DFT results

LAK on r²SCAN geometries run on amorphous InGaZnO4 of low density (5.24 g/cm³), O atom (bonded to 2 Ga and 1 Zn; 3.53 Å from the defect) at interstitial H (charge +1; as a hydroxyl; nearest metals Zn at 2.7 Å, Zn at 2.7 Å, Zn at 2.7 Å, Zn at 3.5 Å and In at 3.8 Å) (remark: such values missed their lab check; a learned potential made the glass) finished: ¹⁷O quadrupole coupling C_Q (eQV_zz/h) = 5.47 MHz